Computed values

compound  case  method  remark  log10 of the forward rate constant (s⁻¹) at 25 °C, starting from the adsorbed reactant  log10 of the forward rate constant (s⁻¹) at 250 °C, starting from the adsorbed reactant  log10 of the forward rate constant (s⁻¹) at 600 °C, starting from the adsorbed reactant
trimethylsilylated amorphous SiO2 (2.1 OSi(CH3)3 nm⁻², 2.1 OH nm⁻²)  etch step (*O)3Si(OH) + HF(g) + HF(g) → (*O)3SiF + HF(g) + H2O(g) (HF replacing OH, with a second HF as the proton's relay), surface Si with pre-reaction bonds to O of 1.60, 1.61, 1.62 and 1.65 Å, of which the 1.62 Å one breaks, lateral cell area 1.45 nm²  transition-state theory on rev-vdW-DF2//r2SCAN+rVV10  r2SCAN+rVV10 missed its lab check on barriers; one patch of a glass that a learned potential made; one site of one small amorphous model  -4.5  2.8  6.7